## monoclinic Ba₂LaSbO₆ in C2/m
DD-r²SCANH results
calculated width of the largest electronic gap close to EF: 6.919 eV
calculated E_LUMO − E_HOMO: 6.919 eV